Calculated properties

When RhCaP in Pnma, No. 62 is calculated with r²SCAN, the spin polarization of the current (negative for minority spin) is 0.0 %, the lowest Drude plasma frequency in any crystal direction is 1.83 eV, the highest Drude plasma frequency along any direction is 3.63 eV, the bulk resistivity times mean free path, ρ0λ is 20.7 10⁻¹⁶ Ω m², the (ρλ)_min (best transport axis) is 14.1 10⁻¹⁶ Ω m² and the ρλ figure of merit along the least favorable axis is 43.0 10⁻¹⁶ Ω m².
We ran r2SCAN+rVV10 on Pd10CaSrH in Cmmm, No. 65 and found that its spin polarization of the current (negative for minority spin) is 0.0 %, its rms Fermi velocity is 3.19 10⁵ m/s, its lowest Drude plasma frequency in any crystal direction is 3.29 eV, its bulk resistivity times mean free path, ρ0λ is 12.7 10⁻¹⁶ Ω m², its (ρλ)_min (best transport axis) is 9.3 10⁻¹⁶ Ω m² and its ρλ figure of merit along the least favorable axis is 17.0 10⁻¹⁶ Ω m².
When Zr3O in P6322, No. 182 is calculated with r2SCAN+rVV10, the spin polarization of the current (negative for minority spin) is 0.0 %, the rms Fermi velocity is 2.32 10⁵ m/s, the lowest Drude plasma frequency in any crystal direction is 1.87 eV, the bulk resistivity times mean free path, ρ0λ is 21.4 10⁻¹⁶ Ω m², the (ρλ)_min (best transport axis) is 11.7 10⁻¹⁶ Ω m² and the ρλ figure of merit along the least favorable axis is 36.6 10⁻¹⁶ Ω m².
We ran r²SCAN on BaW3P3 in P63/m and found that its spin polarization of the current (negative for minority spin) is 0.0 %, its lowest Drude plasma frequency in any crystal direction is 1.43 eV, its highest Drude plasma frequency along any direction is 2.55 eV, its bulk resistivity times mean free path, ρ0λ is 30.8 10⁻¹⁶ Ω m², its (ρλ)_min (best transport axis) is 18.5 10⁻¹⁶ Ω m² and its ρλ figure of merit along the least favorable axis is 46.1 10⁻¹⁶ Ω m².
We ran r²SCAN on Sn4RhLi in I4/mcm, No. 140 and found that its spin polarization of the current (negative for minority spin) is 0.0 %.
We ran r2SCAN+rVV10 on Y2SBr2 in R-3m, No. 166 and found that its spin polarization of the current (negative for minority spin) is 0.0 %, its rms Fermi velocity is 4.34 10⁵ m/s, its lowest Drude plasma frequency in any crystal direction is 0.22 eV, its bulk resistivity times mean free path, ρ0λ is 39.1 10⁻¹⁶ Ω m², its (ρλ)_min (best transport axis) is 26.1 10⁻¹⁶ Ω m² and its highest Drude plasma frequency along any direction is 3.11 eV.
We ran r2SCAN+rVV10 on γ-platinum dibismuthide and found that its spin polarization of the current (negative for minority spin) is 0.0 %, its rms Fermi velocity is 5.97 10⁵ m/s, its lowest Drude plasma frequency in any crystal direction is 2.88 eV, its bulk resistivity times mean free path, ρ0λ is 29.9 10⁻¹⁶ Ω m², its (ρλ)_min (best transport axis) is 23.7 10⁻¹⁶ Ω m² and its ρλ figure of merit along the least favorable axis is 34.3 10⁻¹⁶ Ω m².
We ran r2SCAN+rVV10 on Ir2La3C2I2 in Immm, No. 71 and found that its spin polarization of the current (negative for minority spin) is 0.0 %, its rms Fermi velocity is 6.47 10⁵ m/s, its lowest Drude plasma frequency in any crystal direction is 0.76 eV, its bulk resistivity times mean free path, ρ0λ is 22.1 10⁻¹⁶ Ω m², its (ρλ)_min (best transport axis) is 9.6 10⁻¹⁶ Ω m² and its ρλ figure of merit along the least favorable axis is 296.1 10⁻¹⁶ Ω m².
We ran r2SCAN+rVV10 on Mo3K2As3 in P-6m2, No. 187 and found that its spin polarization of the current (negative for minority spin) is 0.0 %, its rms Fermi velocity is 2.74 10⁵ m/s, its lowest Drude plasma frequency in any crystal direction is 0.71 eV, its bulk resistivity times mean free path, ρ0λ is 59.7 10⁻¹⁶ Ω m², its (ρλ)_min (best transport axis) is 25.8 10⁻¹⁶ Ω m² and its ρλ figure of merit along the least favorable axis is 173.9 10⁻¹⁶ Ω m².
When PdCa2H5 in I4mm, No. 107 is calculated with r2SCAN+rVV10, the spin polarization of the current (negative for minority spin) is 0.0 %, the rms Fermi velocity is 6.82 10⁵ m/s, the lowest Drude plasma frequency in any crystal direction is 0.48 eV, the bulk resistivity times mean free path, ρ0λ is 36.9 10⁻¹⁶ Ω m², the (ρλ)_min (best transport axis) is 24.9 10⁻¹⁶ Ω m² and the ρλ figure of merit along the least favorable axis is 995.0 10⁻¹⁶ Ω m².
When PbSr in Cmcm, No. 63 is calculated with r2SCAN+rVV10, the spin polarization of the current (negative for minority spin) is 0.0 %, the rms Fermi velocity is 5.83 10⁵ m/s, the lowest Drude plasma frequency in any crystal direction is 2.04 eV, the bulk resistivity times mean free path, ρ0λ is 36.7 10⁻¹⁶ Ω m², the (ρλ)_min (best transport axis) is 26.9 10⁻¹⁶ Ω m² and the ρλ figure of merit along the least favorable axis is 62.7 10⁻¹⁶ Ω m².
We ran r²SCAN on Pb5Li8 in I4/mmm, No. 139 and found that its spin polarization of the current (negative for minority spin) is 0.0 %, its lowest Drude plasma frequency in any crystal direction is 1.56 eV, its highest Drude plasma frequency along any direction is 7.89 eV, its bulk resistivity times mean free path, ρ0λ is 14.3 10⁻¹⁶ Ω m², its (ρλ)_min (best transport axis) is 9.9 10⁻¹⁶ Ω m² and its ρλ figure of merit along the least favorable axis is 131.1 10⁻¹⁶ Ω m².
We ran r²SCAN on LiPd2Sb in Fm-3m and found that its spin polarization of the current (negative for minority spin) is 0.0 %, its lowest Drude plasma frequency in any crystal direction is 6.96 eV, its highest Drude plasma frequency along any direction is 6.96 eV, its bulk resistivity times mean free path, ρ0λ is 9.0 10⁻¹⁶ Ω m², its (ρλ)_min (best transport axis) is 9.0 10⁻¹⁶ Ω m² and its ρλ figure of merit along the least favorable axis is 9.0 10⁻¹⁶ Ω m².
We ran r²SCAN on In2Pd4S in P4/mmm, No. 123 and found that its spin polarization of the current (negative for minority spin) is 0.0 %.
When Ni2SrGe2 in I4/mmm, No. 139 is calculated with r²SCAN, the spin polarization of the current (negative for minority spin) is 0.0 %, the lowest Drude plasma frequency in any crystal direction is 4.56 eV, the highest Drude plasma frequency along any direction is 5.28 eV, the bulk resistivity times mean free path, ρ0λ is 10.9 10⁻¹⁶ Ω m², the (ρλ)_min (best transport axis) is 9.5 10⁻¹⁶ Ω m² and the ρλ figure of merit along the least favorable axis is 15.4 10⁻¹⁶ Ω m².
We ran r2SCAN+rVV10 on Ti2CO in R-3m, No. 166 and found that its spin polarization of the current (negative for minority spin) is 0.0 %, its rms Fermi velocity is 5.52 10⁵ m/s, its lowest Drude plasma frequency in any crystal direction is 3.40 eV, its bulk resistivity times mean free path, ρ0λ is 9.1 10⁻¹⁶ Ω m², its (ρλ)_min (best transport axis) is 7.1 10⁻¹⁶ Ω m² and its ρλ figure of merit along the least favorable axis is 20.7 10⁻¹⁶ Ω m².
We ran r2SCAN+rVV10 on La5Ge3 in P63/mcm and found that its spin polarization of the current (negative for minority spin) is 0.0 %, its rms Fermi velocity is 2.34 10⁵ m/s, its lowest Drude plasma frequency in any crystal direction is 1.64 eV, its bulk resistivity times mean free path, ρ0λ is 40.8 10⁻¹⁶ Ω m², its (ρλ)_min (best transport axis) is 31.5 10⁻¹⁶ Ω m² and its ρλ figure of merit along the least favorable axis is 47.7 10⁻¹⁶ Ω m².
When SnNbSe2 in P-6m2 is calculated with r²SCAN, the spin polarization of the current (negative for minority spin) is 0.0 %, the lowest Drude plasma frequency in any crystal direction is 1.96 eV, the highest Drude plasma frequency along any direction is 4.36 eV, the bulk resistivity times mean free path, ρ0λ is 27.6 10⁻¹⁶ Ω m², the (ρλ)_min (best transport axis) is 21.2 10⁻¹⁶ Ω m² and the ρλ figure of merit along the least favorable axis is 71.2 10⁻¹⁶ Ω m².
We ran r²SCAN on Pt2PaCaP2 in P-3m1, No. 164 and found that its spin polarization of the current (negative for minority spin) is -42 %, its lowest Drude plasma frequency in any crystal direction is 1.47 eV, its highest Drude plasma frequency along any direction is 1.86 eV, its bulk resistivity times mean free path, ρ0λ is 46.4 10⁻¹⁶ Ω m², its (ρλ)_min (best transport axis) is 42.2 10⁻¹⁶ Ω m² and its ρλ figure of merit along the least favorable axis is 57.8 10⁻¹⁶ Ω m².
We ran r²SCAN on CsNaCo4As4 in P4/mmm and found that its spin polarization of the current (negative for minority spin) is 0.0 %, its lowest Drude plasma frequency in any crystal direction is 1.25 eV, its highest Drude plasma frequency along any direction is 3.68 eV, its bulk resistivity times mean free path, ρ0λ is 23.9 10⁻¹⁶ Ω m², its (ρλ)_min (best transport axis) is 16.8 10⁻¹⁶ Ω m² and its ρλ figure of merit along the least favorable axis is 152.3 10⁻¹⁶ Ω m².
We ran r²SCAN on ThIr2Si2 in P4/nmm and found that its spin polarization of the current (negative for minority spin) is 0.0 %, its lowest Drude plasma frequency in any crystal direction is 1.73 eV, its highest Drude plasma frequency along any direction is 4.14 eV, its bulk resistivity times mean free path, ρ0λ is 17.0 10⁻¹⁶ Ω m², its (ρλ)_min (best transport axis) is 12.8 10⁻¹⁶ Ω m² and its ρλ figure of merit along the least favorable axis is 48.3 10⁻¹⁶ Ω m².
When Pd2Nb in Immm, No. 71 is calculated with r2SCAN+rVV10, the spin polarization of the current (negative for minority spin) is 0.0 %, the rms Fermi velocity is 6.17 10⁵ m/s, the lowest Drude plasma frequency in any crystal direction is 4.50 eV, the bulk resistivity times mean free path, ρ0λ is 8.4 10⁻¹⁶ Ω m², the (ρλ)_min (best transport axis) is 6.0 10⁻¹⁶ Ω m² and the ρλ figure of merit along the least favorable axis is 15.5 10⁻¹⁶ Ω m².
When zirconium tritelluride (ZrTe3) in P21/m, No. 11 is calculated with r2SCAN+rVV10, the spin polarization of the current (negative for minority spin) is 0.0 %.
When AlY5Ge2 in Cmcm, No. 63 is calculated with r²SCAN, the spin polarization of the current (negative for minority spin) is 0.0 %, the lowest Drude plasma frequency in any crystal direction is 0.85 eV, the highest Drude plasma frequency along any direction is 1.05 eV, the bulk resistivity times mean free path, ρ0λ is 76.7 10⁻¹⁶ Ω m², the (ρλ)_min (best transport axis) is 68.5 10⁻¹⁶ Ω m² and the ρλ figure of merit along the least favorable axis is 89.6 10⁻¹⁶ Ω m².
We ran r²SCAN on TaSn2S2 in R-3m, No. 166 and found that its spin polarization of the current (negative for minority spin) is 0.0 %, its lowest Drude plasma frequency in any crystal direction is 2.98 eV, its highest Drude plasma frequency along any direction is 6.15 eV, its bulk resistivity times mean free path, ρ0λ is 16.0 10⁻¹⁶ Ω m², its (ρλ)_min (best transport axis) is 12.3 10⁻¹⁶ Ω m² and its ρλ figure of merit along the least favorable axis is 40.4 10⁻¹⁶ Ω m².
When Ir7Fe in P4/mmm, No. 123 is calculated with r²SCAN, the spin polarization of the current (negative for minority spin) is 0.0 %, the lowest Drude plasma frequency in any crystal direction is 3.77 eV, the highest Drude plasma frequency along any direction is 6.69 eV, the bulk resistivity times mean free path, ρ0λ is 7.6 10⁻¹⁶ Ω m², the (ρλ)_min (best transport axis) is 6.1 10⁻¹⁶ Ω m² and the ρλ figure of merit along the least favorable axis is 15.1 10⁻¹⁶ Ω m².
We ran r2SCAN+rVV10 on Zr3Te2 in I4/mmm, No. 139 and found that its spin polarization of the current (negative for minority spin) is 0.0 %, its rms Fermi velocity is 4.81 10⁵ m/s, its lowest Drude plasma frequency in any crystal direction is 1.17 eV, its bulk resistivity times mean free path, ρ0λ is 27.5 10⁻¹⁶ Ω m², its (ρλ)_min (best transport axis) is 19.4 10⁻¹⁶ Ω m² and its ρλ figure of merit along the least favorable axis is 172.4 10⁻¹⁶ Ω m².
When RuCuO2 in R-3m, No. 166 is calculated with r²SCAN, the spin polarization of the current (negative for minority spin) is -100 %, the lowest Drude plasma frequency in any crystal direction is 0.98 eV, the highest Drude plasma frequency along any direction is 3.29 eV, the bulk resistivity times mean free path, ρ0λ is 21.6 10⁻¹⁶ Ω m², the (ρλ)_min (best transport axis) is 15.0 10⁻¹⁶ Ω m² and the ρλ figure of merit along the least favorable axis is 177.1 10⁻¹⁶ Ω m².
When Lu2Ir2Be in Immm is calculated with PBEsol, the spin polarization of the current (negative for minority spin) is 0.0 % and the ħω_p,max − ħω_p,min is 2.25 eV.
When Zn3Ca in P63/mmc, No. 194 is calculated with r²SCAN, the spin polarization of the current (negative for minority spin) is 0.0 %.
When Cu2MnSb in R-3m is calculated with r²SCAN, the spin polarization of the current (negative for minority spin) is 0.0 %, the lowest Drude plasma frequency in any crystal direction is 4.62 eV, the highest Drude plasma frequency along any direction is 6.07 eV, the bulk resistivity times mean free path, ρ0λ is 12.5 10⁻¹⁶ Ω m², the (ρλ)_min (best transport axis) is 9.5 10⁻¹⁶ Ω m² and the ρλ figure of merit along the least favorable axis is 14.9 10⁻¹⁶ Ω m².
We ran r²SCAN on Ta2NbO3 in P4/mmm and found that its spin polarization of the current (negative for minority spin) is 0.0 %, its lowest Drude plasma frequency in any crystal direction is 5.09 eV, its highest Drude plasma frequency along any direction is 5.36 eV, its bulk resistivity times mean free path, ρ0λ is 12.6 10⁻¹⁶ Ω m², its (ρλ)_min (best transport axis) is 12.4 10⁻¹⁶ Ω m² and its ρλ figure of merit along the least favorable axis is 13.0 10⁻¹⁶ Ω m².